Computed values

Within DFT-HSE06, thortveitite-type Zn2P2O7 is found to have a calculated electronic band gap of 5.9 eV.